At the r2SCAN level, Mg$_8$RhAu$_2$ (C2/m) shows an interband ε$_2$ at 0.5 eV of 94, an interband ε$_2$ at 0.75 eV of 58, an interband ε$_2$ at 1 eV of 38, an interband ε$_2$ at 1.25 eV of 22, an interband ε$_2$ at 1.5 eV of 14 and an interband ε$_2$ at 2 eV of 15.

According to r2SCAN, Zr$_{10}$Sn$_3$Sb$_3$ (P$\bar{6}$2m) has an interband ε$_2$ at 0.5 eV of 57, an interband ε$_2$ at 0.75 eV of 36, an interband ε$_2$ at 1 eV of 27, an interband ε$_2$ at 1.25 eV of 24, an interband ε$_2$ at 1.5 eV of 25 and an interband ε$_2$ at 2 eV of 18.

At the r2SCAN level, CaCu$_4$Zn (F$\bar{4}$3m) shows an interband ε$_2$ at 0.5 eV of 71, an interband ε$_2$ at 0.75 eV of 36, an interband ε$_2$ at 1 eV of 25, an interband ε$_2$ at 1.25 eV of 16, an interband ε$_2$ at 1.5 eV of 12 and an interband ε$_2$ at 2 eV of 19.

According to r2SCAN, Pd$_3$Bi$_2$Se (C2/c) has an interband ε$_2$ at 0.5 eV of 95, an interband ε$_2$ at 0.75 eV of 80, an interband ε$_2$ at 1 eV of 59, an interband ε$_2$ at 1.25 eV of 49, an interband ε$_2$ at 1.5 eV of 36 and an interband ε$_2$ at 2 eV of 24.